Simulation summary

crystal & space group & case & measured & theory & result \\
\hline
Sr3PbSe4 & Pm-3m & - & - & r2SCAN+rVV10 & volumetric mass density 5.43 g/cm^3; energy above the convex hull of competing phases -1 meV per atom; energy of cohesion 4.43 eV atom⁻¹ \\
Na3Bi(BO3)2 & P21/c & - & - & DFT (r2SCAN) & volumetric mass density 4.54 g/cm^3; energy above the convex hull of competing phases 12 meV per atom; energy of cohesion 5.03 eV atom⁻¹ \\
Rb3TlCu2Nb2O2Te6 & P21 & - & - & DFT (r2SCAN) & volumetric mass density 4.85 g/cm^3; energy of cohesion 3.83 eV atom⁻¹ \\
Ni2GeTe & P3m1 & - & - & DFT (r2SCAN) & volumetric mass density 7.50 g/cm^3; energy above the convex hull of competing phases 27 meV per atom; energy of cohesion 4.09 eV atom⁻¹; Fermi-level density of states 0.47 per eV per atom \\
LaCu2In & Fm-3m & - & - & DFT (r2SCAN) & volumetric mass density 7.86 g/cm^3; energy above the convex hull of competing phases 67 meV per atom; energy of cohesion 3.82 eV atom⁻¹; Fermi-level density of states 0.35 per eV per atom \\
Mn₂C & Pbcn, #60 & - & - & DFT (r2SCAN) & volumetric mass density 6.43 g/cm^3; energy above the convex hull of competing phases 25 meV per atom; energy of cohesion 4.74 eV atom⁻¹; Fermi-level density of states 0.52 per eV per atom \\
BaTa12S8 & C2 & - & - & DFT (r2SCAN) & volumetric mass density 9.89 g/cm^3; energy above the convex hull of competing phases 6 meV per atom; energy of cohesion 6.73 eV atom⁻¹; Fermi-level density of states 0.41 per eV per atom \\
Ag₈Cd₃MnGe₄Te₈Se₈ & C2, #5 & - & - & r2SCAN+rVV10 & volumetric mass density 5.84 g/cm^3; energy above the convex hull of competing phases 42 meV per atom; energy of cohesion 3.07 eV atom⁻¹ \\
Nd2SeS2 & Pnma & - & - & HSE06+D3 & volumetric mass density 6.10 g/cm^3; energy above the convex hull of competing phases -10 meV per atom \\
LaNi₂In₂ & C2/m, #12 & - & - & DFT (r2SCAN) & volumetric mass density 7.85 g/cm^3; energy above the convex hull of competing phases -8 meV per atom; energy of cohesion 4.05 eV atom⁻¹; Fermi-level density of states 0.56 per eV per atom \\
titanium diphosphate & P6₃/m, #176 & - & TiP2O7 (cubic, Pa-3): density 3.106 g/cm³ (x-ray data) & DFT (r2SCAN) & volumetric mass density 2.69 g/cm^3; energy above the convex hull of competing phases 17 meV per atom; energy of cohesion 5.79 eV atom⁻¹ \\
Zr3Ru12AlC4 & Cmmm & - & - & DFT (r2SCAN) & volumetric mass density 9.74 g/cm^3; energy above the convex hull of competing phases 69 meV per atom; energy of cohesion 6.64 eV atom⁻¹; Fermi-level density of states 0.28 per eV per atom \\
ScGeS & P4/nmm & - & - & DFT (r2SCAN) & volumetric mass density 4.56 g/cm^3; energy above the convex hull of competing phases 138 meV per atom; energy of cohesion 4.94 eV atom⁻¹; Fermi-level density of states 0.32 per eV per atom \\
CuMnS₂ & Pnma, #62 & - & - & DFT (r2SCAN) & volumetric mass density 4.33 g/cm^3; energy above the convex hull of competing phases 20 meV per atom; energy of cohesion 3.95 eV atom⁻¹; Fermi-level density of states 0.13 per eV per atom \\
Mg₁₆O₁₅ & Pmmm, #47 & - & - & DFT (r2SCAN) & volumetric mass density 3.07 g/cm^3; energy above the convex hull of competing phases 127 meV per atom; energy of cohesion 5.01 eV atom⁻¹; Fermi-level density of states 0.06 per eV per atom \\
SrSi₄O₉ & Ama2, #40 & - & - & DFT (r2SCAN) & volumetric mass density 2.90 g/cm^3; energy above the convex hull of competing phases 43 meV per atom; energy of cohesion 6.36 eV atom⁻¹ \\
K₄MgCl₆ & R3̄c, #167 & - & - & r2SCAN+rVV10 & volumetric mass density 2.19 g/cm^3; energy above the convex hull of competing phases -6 meV per atom; energy of cohesion 3.51 eV atom⁻¹ \\
Si₁₅O₈N₁₄ & Cmc2₁, #36 & - & - & DFT (r2SCAN) & volumetric mass density 2.77 g/cm^3; energy above the convex hull of competing phases 28 meV per atom; energy of cohesion 6.13 eV atom⁻¹ \\
Li₇Pt₂Ag₉Sn₆ & P3m1, #156 & - & - & DFT (r2SCAN) & volumetric mass density 8.07 g/cm^3; energy above the convex hull of competing phases 50 meV per atom; energy of cohesion 3.11 eV atom⁻¹; Fermi-level density of states 0.24 per eV per atom \\
Ta₃CrC₄ & Pm3̄m, #221 & - & - & DFT-PBEsol & volumetric mass density 12.69 g/cm^3; energy above the convex hull of competing phases 106 meV per atom; Fermi-level density of states 0.29 per eV per atom \\
HgZn₃₇MnPtTe₄₀ & Pm, #6 & - & - & r2SCAN+rVV10 & volumetric mass density 5.85 g/cm^3; energy above the convex hull of competing phases 28 meV per atom; energy of cohesion 2.66 eV atom⁻¹; Fermi-level density of states 0.08 per eV per atom \\
Ag16Cd7PdGe8S32 & P1 & no spin & - & r2SCANh & volumetric mass density 4.82 g/cm^3 \\
Ni4Zn2Si6H & Cmm2 & no spin & - & DFT (r2SCAN) & volumetric mass density 5.48 g/cm^3; energy of cohesion 4.20 eV atom⁻¹; Fermi-level density of states 0.238 per eV per atom \\
Sc₂IrCu & Fm3̄m, #225 & - & - & DFT (r2SCAN) & volumetric mass density 8.58 g/cm^3; energy above the convex hull of competing phases -17 meV per atom; energy of cohesion 5.51 eV atom⁻¹; Fermi-level density of states 0.52 per eV per atom \\
CeZr₃C₂N₂ & P6₃mc, #186 & - & - & DFT (r2SCAN) & volumetric mass density 7.17 g/cm^3; energy above the convex hull of competing phases 59 meV per atom; energy of cohesion 7.12 eV atom⁻¹; Fermi-level density of states 0.33 per eV per atom \\
Sc₄Hf₃TaN₈ & R3̄m, #166 & - & - & DFT (r2SCAN) & volumetric mass density 9.26 g/cm^3; energy above the convex hull of competing phases 43 meV per atom; energy of cohesion 7.10 eV atom⁻¹; Fermi-level density of states 0.25 per eV per atom \\
SrCaBiTaO₆ & P2₁, #4 & - & - & DFT (r2SCAN) & volumetric mass density 7.14 g/cm^3; energy above the convex hull of competing phases 52 meV per atom; energy of cohesion 5.89 eV atom⁻¹ \\
Ba₃BiO₅ & Pmn2₁, #31 & - & - & r2SCAN+rVV10 & volumetric mass density 6.93 g/cm^3; energy above the convex hull of competing phases 17 meV per atom; energy of cohesion 5.01 eV atom⁻¹ \\
CsLiCdTe2 & Cccm & - & - & r2SCAN+rVV10 & volumetric mass density 5.02 g/cm^3; energy of cohesion 2.80 eV atom⁻¹ \\
CuZn36Se36 & P3m1 & - & - & DFT (r2SCAN) & volumetric mass density 5.29 g/cm^3; energy of cohesion 2.82 eV atom⁻¹; Fermi-level density of states 0.051 per eV per atom \\
BeAl₂Si₃₄C₃₆ & Cm, #8 & - & - & DFT (r2SCAN) & volumetric mass density 3.20 g/cm^3; energy above the convex hull of competing phases 27 meV per atom; energy of cohesion 6.35 eV atom⁻¹ \\
CaSc₄O₆ & Cmcm, #63 & - & - & DFT (r2SCAN) & volumetric mass density 4.12 g/cm^3; energy above the convex hull of competing phases 50 meV per atom; energy of cohesion 6.66 eV atom⁻¹; Fermi-level density of states 0.32 per eV per atom \\